Simulation summary

r²SCAN+U predicts that orthorhombic LaTiF₆ (lanthanum titanium fluoride) (space group Immm) has a density of 3.11 g/cm³.

r²SCAN+rVV10 predicts that C12H12NaO12Yb (space group C2221) has a density of 2.41 g/cm³.

r²SCAN gives CaPt4B (space group P6/mmm) a density of 14.2 g/cm³.

r²SCAN gives tetragonal Sr₂Au₄Sn₃Ge (strontium gold tin germanide) (space group P-4m2) a density of 9.48 g/cm³.